Computed values

Au(110) (Fm3̄m)/Mg₃BN₃(101̄2) (P6₃/mmc) junction
functional: r²SCAN+rVV10
remark: this method failed a lab check: work of separation
work of separation (WoS): 1.80 J m⁻²

film of CuZn(110) on LaAlO₃(101̄4) (rhombohedral perovskite type)
functional: r²SCAN+rVV10
interfacial separation: 2.27 Å

Mo₃Ga(110) (Pm3̄n)/Bi₁₂GeO₂₀(110) (I23) junction
functional: r²SCAN+rVV10
shortest nearest-neighbour distance across the interface: 1.80 Å
dipole-induced potential shift at the interface: -0.244 eV

Si₃N₄(0001) (P6₃/m)/PbSe(111) (Fm3̄m) junction, lattice match 2
functional: r²SCAN+rVV10
work of separation (WoS): 1.52 J m⁻²
shortest nearest-neighbour distance across the interface: 2.42 Å
dipole-induced potential shift at the interface: 1.73 eV

InP(001) with a HfGe₂ overlayer
functional: r²SCAN with HSE06 band edges
remark: this method failed a lab check: a barrier's change between two contacts on one III–V crystal; this method failed a lab check: a barrier's change between two nitrides or other such compounds on Si or Ge
Schottky barrier to the conduction band: 0.432 eV
Schottky barrier to the valence band: 0.904 eV

KNbO₃(010) (Amm2)/Si(110) (Fd3̄m) junction, lattice match 2
functional: r²SCAN+rVV10
work of separation (WoS): 1.57 J m⁻²
shortest nearest-neighbour distance across the interface: 1.68 Å
dipole-induced potential shift at the interface: -0.616 eV

Sr₃SnO(100) (Pm3̄m)/Hg₂GeSe₄(001) (I4̄) junction
functional: r²SCAN+rVV10
shortest nearest-neighbour distance across the interface: 2.98 Å
dipole-induced potential shift at the interface: -1.47 eV

Fm-3m PbS(100) on Cmcm BaZnOS(010)
functional: r²SCAN+rVV10
work of separation (WoS): 0.386 J m⁻²
shortest nearest-neighbour distance across the interface: 2.91 Å
dipole-induced potential shift at the interface: -0.506 eV

TiO₂(110) (P4₂/mnm)/NaN₃(011̄2) (R3̄m) heterointerface
functional: r²SCAN+rVV10 with HSE06 band edges
valence-band edge of the film above that of the substrate: -0.522 eV
conduction-band edge of the film above that of the substrate: -2.38 eV

SrSn(001) (Cmcm)/CuCl(110) (F4̄3m) junction
functional: r²SCAN+rVV10
shortest nearest-neighbour distance across the interface: 2.46 Å
dipole-induced potential shift at the interface: -1.18 eV

La₂O (space group P4/mmm)
functional: DFT (r2SCAN)
crystallographic density D_x: 7.05 g/cm3
ΔE vs. competing phases: 40 meV atom⁻¹
E_coh: 5.57 eV atom⁻¹
N(E_F): 0.99 per eV per atom

Zn₈TeSe₇ (space group P4̄m2)
functional: DFT (r2SCAN)
shear modulus: 29 GPa
Young modulus: 76 GPa

Hf(101̄1) (P6₃/mmc) on top of Cu₂ZnSiTe₄(103) (I4̄2m)
functional: r²SCAN+rVV10 with HSE06 band edges
remark: this method failed a lab check: a barrier's change between two metals on one substrate
Schottky barrier to the conduction band: 0.437 eV
Schottky barrier to the valence band: 0.442 eV

GdGaO₃(100) (Pnma)/InP(110) (F4̄3m) junction
functional: r²SCAN+rVV10
work of separation (WoS): 0.676 J m⁻²
shortest nearest-neighbour distance across the interface: 2.22 Å
dipole-induced potential shift at the interface: -0.327 eV

InSb(111)A (F4̄3m)/CaMg₂N₂(0001) (P3̄m1) heterointerface
functional: r²SCAN+rVV10 with HSE06 band edges
valence-band edge of the film above that of the substrate: 0.877 eV
conduction-band edge of the film above that of the substrate: -2.21 eV

Y₂SiO₅(111̄) (C2/c)/Ca₂Ge(001) (Pnma) heterointerface
functional: r²SCAN+rVV10 with HSE06 band edges
valence-band edge of the film above that of the substrate: -5.50 eV
conduction-band edge of the film above that of the substrate: 0.362 eV